Simulation summary

According to RPBE on rescaled r2SCAN geometries, a suspended 0.63 nm diameter [001]-oriented nanowire of tetragonal MoSi2 [I4/mmm] (18-atom Mo6Si12 repeat unit, axial transport at 300 K) (remark: not checked against measurements) has a ballistic conductance of 4.54 G₀, an area-normalized ballistic conductance of 1.12 ×10¹⁵ S/m², a specific ballistic conductance (G/A) divided by its bulk value of 8.61 and a ratio of electrical conductivity to that of the bulk for a common constant relaxation time of 5.90.